| compound | case | functional | remark | result |
|---|---|---|---|---|
| amorphous H12Si108 (a-Si:H, 10 at.% H) | reaction Si-H + CH3OH → Si-OCH3 + H2 of one molecule with one Si-H bond, at one 1.5 Å bond picked as typical, with the attacked Si bonded to H at 1.50, Si at 2.38, Si at 2.39 and Si at 2.41 Å, and the leaving H to 1 Si | PBE0-D3(BJ) on r2SCAN+rVV10 geometries | barely checked against measurements; a learned potential made the glass; some cells of the glass have a lower form; probably about 0.2 eV too low, to judge by coupled cluster on molecules | ΔE‡ (relative to the separated gas molecule and glass) 2.14 eV |
| amorphous Nb2O5 network | reaction Nb-O + HBr → Nb-Br + H-O of one molecule with one Nb-O bond, at one 1.94 Å bond picked as typical, with the attacked Nb bonded to 7 O, and the leaving O to 2 Nb at an angle of 166° to the bond | PBE0-D3(BJ) on r2SCAN+rVV10 geometries | barely checked against measurements; a learned potential made the glass; probably about 0.2 eV too low, to judge by coupled cluster on molecules; the search is unsure in glasses with a metal; the attacked bond doesn't fully break | ΔE‡ (relative to the separated gas molecule and glass) 1.01 eV; barrier height from the molecule's lowest-energy configuration adjacent to the bond 0.19 eV |
| F-covered bixbyite In2O3(111) with 3.4 F atoms per nm² | ligand transfer F* + SiCl3(CH3) → Cl* + SiFCl2(CH3), which hands Cl to a top In atom (originally bonded to 3 O and 3 F), 1.78 nm² cell | ωB97M-V//r2SCAN+rVV10 | r2SCAN+rVV10 missed its lab check on barriers | transition-state energy relative to the separated reactants 0.24 eV; energy barrier of the back reaction from the adsorbed products 1.84 eV |
| amorphous Si2N2O network | reaction Si-N + CH3OH → Si-OCH3 + H-N of one molecule with one Si-N bond, lowest found in a search over such bonds | PBE0-D3(BJ) on r2SCAN+rVV10 geometries | barely checked against measurements; a learned potential made the glass; probably about 0.2 eV too low, to judge by coupled cluster on molecules; the attacked bond doesn't fully break | ΔE‡ (relative to the separated gas molecule and glass) 0.89 eV |